Ru(10-11) with adsorbed CH3C(CH3)CHC(CH3)CH3 by rev-vdW-DF2 -> d_min(C–Ru), adsorbate C to surface Ru 2.16 Å, d_min(H–Ru), adsorbate H to surface Ru 1.96 Å, longest C-C bond length in the adsorbate 1.52 Å, internal C-H bond length of the adsorbate 1.15 Å